{"formula": "hydroxyl-terminated α-Al2O3(0001) at a bridging OH coverage of 15.3 nm⁻²", "case": "Si atom (in a molecule with no bond to the surface; bonded to N and 3 C) of intact adsorbed SiMe3(NMe2), adsorbed at an areal density of 0.73/nm²", "xc": "r²SCAN+rVV10", "bond length Si-N [Å]": 1.76, "shortest bond length Si-C [Å]": 1.87, "longest bond length Si-C [Å]": 1.88, "height above the adsorbate-free surface's top heavy atom [Å]": 3.6}
{"formula": "cubic Y2O3", "sg": "Ia-3", "case": "N on O's site next to Si on Y's site, charge -2, C1 symmetry", "xc": "HSE06 at r²SCAN's lattice", "bond length Si-N (at the defect) [Å]": 1.714}